First-principles data

| crystal | system | method | remark | result |
|---|---|---|---|---|
| amorphous Si3N4 with F and NH surface densities of 4.3 and 4.3 nm⁻², respectively | etch step (*N)SiF3 + CHF3(g) → *N(CHF2) + SiF4(g) (CHF3 breaking the last Si-N back bond; once the site has reacted with 2 HF), Si site with initial Si-F bond lengths of 1.57, 1.58 and 1.58 Å and Si-N of 1.67 Å, cleavage of the 1.67 Å bond, 1.16 nm² surface cell | transition-state theory on r2SCAN+rVV10 | this method missed its lab check on barriers; its edge-sharing tetrahedra may be unusually reactive; one patch of a glass that a learned potential made; one site of one small amorphous model; the surface is metastable, as it has a lower form | log10 of the rate of crossing the barrier in s⁻¹ (from the gas at 1 Torr, per free site, 25 °C) -38.7; log10 of the rate of crossing the barrier in s⁻¹ (from the gas at 1 Torr, per free site, 250 °C) -21.8; log10 of the rate of crossing the barrier in s⁻¹ (from the gas at 1 Torr, per free site, 600 °C) -12.6; log10 of the rate constant of crossing the barrier in s⁻¹ (from the adsorbed state, 25 °C) -34.6; log10 of the rate constant of crossing the barrier in s⁻¹ (from the adsorbed state, 250 °C) -15.1; log10 of the rate constant of crossing the barrier in s⁻¹ (from the adsorbed state, 600 °C) -4.7 |
| OH-terminated α-cristobalite SiO2(101) with 4.9 OH nm⁻² as single silanols | reaction Ga-O-H* + GaMe3 → Ga-O-GaMe2* + CH4 (next cycle's ligand exchange; following O-H* + GaMe3 → O-GaMe2* + CH4 and then O-GaMe2* + H2O → O-GaMe(OH)* + CH4 and then O-GaMe(OH)* + H2O → O-Ga(OH)2* + CH4; the grafted Ga is bonded to one O and one OH of the surface), A_cell = 1.63 nm² | transition-state theory on RPBE//r2SCAN+rVV10 | r2SCAN+rVV10 missed its lab check on barriers; a higher saddle may lie on the way; a lower path may exist; the starting surface has a lower form | log10 of the rate of crossing the barrier in s⁻¹ (from the gas at 1 Torr, per free site, 100 °C) -9.9; log10 of the rate of crossing the barrier in s⁻¹ (from the gas at 1 Torr, per free site, 200 °C) -7.6; log10 of the rate of crossing the barrier in s⁻¹ (from the gas at 1 Torr, per free site, 300 °C) -6.1; log10 of the rate of crossing the barrier in s⁻¹ (from the gas at 1 Torr, per free site, 400 °C) -5.0 |